DFT-r2SCAN predicts that ordered Mg0.5Zn0.5O in P4/nmm (ε_biax = -2% in the (001) plane) has a strain component in the direction normal to (001) of 1.945 %.
DFT-r2SCAN predicts that chalcopyrite ZnGeSb2 in I-42d (-3% biaxial strain in the (001) plane) has a strain component in the direction normal to (001) of 2.732 %.
DFT-r2SCAN predicts that Lu2BiAsO8 in C2 (-2.4% biaxial strain in the (001) plane) has a strain component in the direction normal to (001) of 2.121 %.
DFT-r2SCAN predicts that AgCu2AsTe4 in I-42m (-0.8% biaxial strain in the (001) plane) has a strain component in the direction normal to (001) of 1.095 %.